Calculated properties

[rev-vdW-DF2] Ni(CH2CHCH) adsorbed on Ni/Si-terminated NiSi(010) (axes b < a < c): shortest Ni-Si distance (adsorbate Ni, surface Si) = 2.20 angstrom, minimum Ni-Ni bond length between adsorbate and surface = 2.40 angstrom, shortest C-Si distance (adsorbate C, surface Si) = 1.88 angstrom, longest Ni–C bond in the adsorbed species = 2.34 angstrom, C-H bond length of the adsorbed species = 1.10 angstrom, r_max(C–C), adsorbate-internal bonds = 1.50 angstrom